Simulation summary

crystal	space group	case	theory	remark	C_Q(¹⁴N) [MHz]	∫(ρ↑ − ρ↓) dV over the atom's Voronoi cell [electrons]
2H-AlN	-	Al-site Zr complexed with Al-site Ge, charge +1, spin 1/2, about Cs symmetry, nucleus: N with 1 Ge at 1.85 Å, 2 Al at 1.91 Å and 1 Zr at 2.24 Å, 2.24 Å from the atom with the most spin	PBEsol on HSE06 geometries	this charge is never the stable one	1.89	0.050
wurtzite GaN	P63mc, hexagonal	Ga-site Si complexed with Ga-site Mn, charge 0, spin 5/2, about Cs symmetry, nucleus: N with 3 Ga at 1.90 to 1.91 Å and 1 Mn at 2.07 Å, 2.07 Å from the atom with the most spin, mean of 2 alike	r2SCAN on HSE06 geometries	-	-1.48	0.079